Computed values

According to DFT (r2SCAN), the As-Cu pair (AsGa–CuGa) in gallium arsenide GaAs (in the q = 0 charge state) (remark: such values missed their lab check; one k-point can split like atoms by about 0.3 eV) has an initial-state As 3d core-level shift ΔE_B with respect to the perfect crystal for the atom at 1.4 Å from the defect centre of 0.39 eV, an initial-state As 3d core-level shift ΔE_B with respect to the perfect crystal for the atom at 2.0 Å from the defect centre of 2.01 eV, an initial-state chemical shift of the As 3d binding energy with respect to the defect-free host, averaged over 2 atoms located 3.1 Å from the center of the defect of -0.50 eV, an initial-state chemical shift of the As 3d binding energy with respect to the defect-free host, averaged over 2 atoms located 3.2 Å from the center of the defect of 0.75 eV, an initial-state As 3d core-level shift ΔE_B with respect to the perfect crystal for the atom at 4.1 Å from the defect centre of -0.40 eV and an initial-state As 3d core-level shift ΔE_B with respect to the perfect crystal for the atom at 4.3 Å from the defect centre of 0.73 eV.